Computed values

crystal; space group; case; method; V/N [Å3/atom]
Hf₂WMoO₈; Cmmm; -; DFT-LDA; 12
Cd3Mg4S4Se3; R3m; -; PET-OMat-S (machine-learned potential); 26
In₂MnFeO₆; P6̄m2; biaxially strained by +3% in the (0001) plane; PET-OMat-S (machine-learned potential); 13
Ga₇AlSb₈; Pmm2; biaxially strained by -0.8% in the (001) plane; PET-MAD-S 1.6 (machine-learned potential); 29